{"formula": "Sc5Bi4", "sg": "I4/m", "xc": "r2SCAN+rVV10", "remark": "metallic, and in good metals electrons carry most of the heat", "Pugh's ratio B/G": 2.28, "compressional wave velocity [km/s]": 3.18, "v_t [km/s]": 1.67, "average speed of sound [km/s]": 1.87, "Θ_D [K]": 180, "κ_L,min [W/mK]": 0.38}
{"formula": "V2ScCs3O8", "sg": "P-3m1", "xc": "DFT-r2SCAN", "Pugh's ratio B/G": 2.39, "compressional wave velocity [km/s]": 4.53, "v_t [km/s]": 2.35, "average speed of sound [km/s]": 2.63, "Θ_D [K]": 298, "κ_L,min [W/mK]": 0.75}
{"formula": "Ca3AgAu6Ge4", "sg": "Imm2", "xc": "DFT-r2SCAN", "remark": "metallic, and in good metals electrons carry most of the heat", "Pugh's ratio B/G": 3.74, "compressional wave velocity [km/s]": 3.44, "v_t [km/s]": 1.53, "average speed of sound [km/s]": 1.73, "Θ_D [K]": 189, "κ_L,min [W/mK]": 0.49}
{"formula": "Mg5LaSr4", "sg": "P4/mmm", "xc": "DFT-r2SCAN", "remark": "metallic, and in good metals electrons carry most of the heat", "Pugh's ratio B/G": 1.65, "compressional wave velocity [km/s]": 3.77, "v_t [km/s]": 2.18, "average speed of sound [km/s]": 2.42, "Θ_D [K]": 218, "κ_L,min [W/mK]": 0.42}
{"formula": "BaSiP2O8", "sg": "C2/m", "xc": "DFT-r2SCAN", "Pugh's ratio B/G": 1.46, "compressional wave velocity [km/s]": 6.61, "v_t [km/s]": 3.96, "average speed of sound [km/s]": 4.38, "Θ_D [K]": 562, "κ_L,min [W/mK]": 1.5}
{"formula": "Rh5CoNb2", "sg": "Amm2", "xc": "DFT-r2SCAN", "remark": "metallic, and in good metals electrons carry most of the heat", "Pugh's ratio B/G": 2.08, "compressional wave velocity [km/s]": 6.14, "v_t [km/s]": 3.32, "average speed of sound [km/s]": 3.71, "Θ_D [K]": 456, "κ_L,min [W/mK]": 1.2}
{"formula": "GaAu3Sc4", "sg": "R-3m", "xc": "DFT-r2SCAN", "remark": "metallic, and in good metals electrons carry most of the heat", "Pugh's ratio B/G": 2.74, "compressional wave velocity [km/s]": 4.21, "v_t [km/s]": 2.08, "average speed of sound [km/s]": 2.34, "Θ_D [K]": 260, "κ_L,min [W/mK]": 0.65}
{"formula": "AlGaNbTi", "sg": "Pmmm", "xc": "DFT-r2SCAN", "remark": "metallic, and in good metals electrons carry most of the heat", "Pugh's ratio B/G": 2.11, "compressional wave velocity [km/s]": 6.13, "v_t [km/s]": 3.31, "average speed of sound [km/s]": 3.69, "Θ_D [K]": 436, "κ_L,min [W/mK]": 1.1}
{"formula": "InLa4Sb2", "sg": "I-42d", "xc": "r2SCAN+rVV10", "remark": "metallic, and in good metals electrons carry most of the heat", "Pugh's ratio B/G": 1.91, "compressional wave velocity [km/s]": 3.68, "v_t [km/s]": 2.04, "average speed of sound [km/s]": 2.28, "Θ_D [K]": 212, "κ_L,min [W/mK]": 0.42}
{"formula": "C14H15Cl2NS", "sg": "P-1", "xc": "r2SCAN+rVV10", "Pugh's ratio B/G": 2.08, "compressional wave velocity [km/s]": 3.65, "v_t [km/s]": 1.97, "average speed of sound [km/s]": 2.20, "Θ_D [K]": 302, "κ_L,min [W/mK]": 0.89}
{"formula": "NbTiSc", "sg": "P4/nmm", "xc": "DFT-r2SCAN", "remark": "metallic, and in good metals electrons carry most of the heat", "Pugh's ratio B/G": 2.29, "compressional wave velocity [km/s]": 5.21, "v_t [km/s]": 2.74, "average speed of sound [km/s]": 3.06, "Θ_D [K]": 334, "κ_L,min [W/mK]": 0.80}
{"formula": "VTaCuS4", "sg": "Imma", "xc": "DFT-r2SCAN", "remark": "metallic, and in good metals electrons carry most of the heat", "Pugh's ratio B/G": 2.49, "compressional wave velocity [km/s]": 5.17, "v_t [km/s]": 2.65, "average speed of sound [km/s]": 2.96, "Θ_D [K]": 337, "κ_L,min [W/mK]": 0.85}
{"formula": "Sc3Ir4Zn", "sg": "R-3m", "xc": "DFT-r2SCAN", "remark": "metallic, and in good metals electrons carry most of the heat", "Pugh's ratio B/G": 2.38, "compressional wave velocity [km/s]": 4.78, "v_t [km/s]": 2.48, "average speed of sound [km/s]": 2.77, "Θ_D [K]": 329, "κ_L,min [W/mK]": 0.86}
{"formula": "NiPSe3", "sg": "C2/m", "xc": "r2SCAN+rVV10", "Pugh's ratio B/G": 1.62, "compressional wave velocity [km/s]": 3.60, "v_t [km/s]": 2.09, "average speed of sound [km/s]": 2.32, "Θ_D [K]": 249, "κ_L,min [W/mK]": 0.56}
{"formula": "CuPt3Sr4", "sg": "Pmm2", "xc": "DFT-r2SCAN", "remark": "metallic, and in good metals electrons carry most of the heat", "Pugh's ratio B/G": 2.03, "compressional wave velocity [km/s]": 3.23, "v_t [km/s]": 1.76, "average speed of sound [km/s]": 1.97, "Θ_D [K]": 196, "κ_L,min [W/mK]": 0.42}
{"formula": "Cd2OS", "sg": "P3m1", "xc": "DFT-r2SCAN", "Pugh's ratio B/G": 5.03, "compressional wave velocity [km/s]": 4.14, "v_t [km/s]": 1.64, "average speed of sound [km/s]": 1.86, "Θ_D [K]": 202, "κ_L,min [W/mK]": 0.55}